Simulation summary

clean (110) facet of Mo, reaction MoCp2H2 → MoH(C5H5)2* + H* (MoCp2H2 = bis(cyclopentadienyl)dihydridomolybdenum), lateral cell area 1.12 nm², under 10 Pa of gas
functional: transition-state theory on r2SCAN+rVV10
remark: this method missed its lab check on sticking probabilities; a lower path may exist; the saddle may be that of another motion
log10 of the reactive uptake coefficient at 250 °C: 0.0

O-covered TiN(111) (1 ML O in the sites the next N layer would occupy), 1/3 of the O carrying H, reaction O-H* + Zr(NMe2)4 → O-Zr(NMe2)3* + HNMe2 (Zr(NMe2)4 = tetrakis(dimethylamido)zirconium), lateral cell area 0.93 nm², under 10 Pa of gas
functional: transition-state theory on optB88-vdW//r2SCAN+rVV10
remark: r2SCAN+rVV10 missed its lab check on sticking probabilities; a lower, reacted state exists; from a constrained structure, not a true saddle; with estimated vibrations
log10 of the reactive uptake coefficient at 250 °C: 0.0